Simulation summary

HSE06 predicts that a tetragonal K₂NaCdF₆(100) slab (space group I4/m, #87) (12.0 Å thick) has a theoretical band gap of 0.00 eV.

HSE06 predicts that an orthorhombic LaCuS₂(100) slab (space group Pnma, #62) (21.5 Å thick) has a theoretical band gap of 2.74 eV.